Calculated properties

- Rh (Fm-3m), free-standing 1.21 nm thick (110) film, 9 atomic layers, with 9.8 O atoms/nm² adsorbed in an ordered layer on the top face, 300 K, current along [001]: RPBE on rescaled r2SCAN geometries (remark: not checked against measurements; functionals differ widely on its moments) ballistic-limit G/W 18.9 G₀/nm, ballistic conductance per unit area 1.19 ×10¹⁵ S/m², ballistic conductance per unit area relative to bulk 0.513, σ/σ_bulk in the constant relaxation time approximation with τ = τ_bulk 0.238, ballistic conductance normalised by that of the bare film for the same transport direction 0.752
- cubic yttrium(III) oxide, K(i): DD-RSH-CAM (remark: the carriers may be the host's own; a lower state may be missing; this method missed its lab check on levels) emission bandwidth at 300 K for hole capture by a center of charge 0 0.71 eV